Calculated properties

(101)-oriented alpha-cristobalite SiO2 with 4.9 Q3 Si-OH surface sites per nm², loss peak (mostly the O-H stretch of weakly hydrogen-bonded OH bonded to Si) in the infrared difference spectrum (after less before, reacting groups only, field normal to the surface, 20 cm-1 line width) of the step O-H* + Si(nPr)(OMe)3 → O-Si(nPr)(OMe)2* + MeOH, in-plane cell area of 1.6 nm² by r2SCAN+rVV10 (remark: not checked against measurements; the product may have lower forms) => infrared intensity lost (per cell, as that of one line of the same height) 53 km/mol
Si(100)-(2×1)-H phase with all dimers doubly occupied as H–Si–Si–H, loss peak (mostly the Si-H stretch of SiH bonded to three Si) in the infrared difference spectrum (after less before, reacting groups only, field normal to the surface, 20 cm-1 line width) of the step Si-H* + AlMe3 → Si-AlMe2* + CH4, in-plane cell area of 1.2 nm² by r2SCAN+rVV10 (remark: not checked against measurements; this method's intensities are noisy on Si and Ge, and weak ones by twofold or more; the product may have lower forms) => infrared intensity lost (per cell, as that of one line of the same height) 17 km/mol
hydroxyl-terminated monoclinic HfO2(-111) with 2.3 terminal and 2.3 bridged OH per nm², loss peak (mostly the O-H stretch of OH bonded to Hf) in the infrared difference spectrum (after less before, reacting groups only, field normal to the surface, 20 cm-1 line width) of the step O-H* + WF6 → O-WF5* + HF, in-plane cell area of 1.3 nm² by r2SCAN+rVV10 (remark: not checked against measurements; the product may have lower forms) => infrared intensity lost (per cell, as that of one line of the same height) 13 km/mol